SnAu₃Sb₂ (space group I4/mmm, tetragonal), Bi(Sn) defect, 1/5 substitution by HSE06 -> density of states N(E) averaged over approximately EF ± 0.4 eV 0.354 states/eV per atom
rock salt lutetium monosulfide by HSE06 -> density of states N(E) averaged over approximately EF ± 0.4 eV 0.362 states/eV per atom
NaCl-type gallium telluride, I(Te) defect, 1/16 substitution by PBEsol -> density of states N(E) averaged over approximately EF ± 0.4 eV 0.394 states/eV per atom
NbNi2Zn3 (space group P4/mmm), Al substituting for Ni, 1 in 8 by r²SCAN -> density of states N(E) averaged over approximately EF ± 0.4 eV 0.530 states/eV per atom